DFT results

H-terminated Si(100)-(2×1) (one H per dimer atom), etch step (*Si)SiBr3 + Br2(g) → *SiBr + SiBr4(g) (Br2 breaking the last Si-Si back bond; once the site has reacted with 2 HBr), 1.18 nm² cell / HSE06-D3(BJ)//r²SCAN+rVV10 (remark: its k-points omit Γ, so the gap may be too wide) / computed energy gap E_g of the thin slab with its surface states prior to the reaction 2.24 eV / highest occupied orbital energy of the initial slab on the absolute vacuum scale -5.80 eV / vacuum-referenced lowest unoccupied eigenvalue of the slab prior to the step -3.57 eV
bare Cu2O(111), reaction Si2Cl6 → SiCl3* + SiCl3* (dissociative adsorption; SiCl3 = trichlorosilyl), 1.24 nm² cell / r²SCAN+rVV10 (remark: other bonds change too) / computed thin-slab band gap including surface states after the reaction and removal of any gaseous product 0.40 eV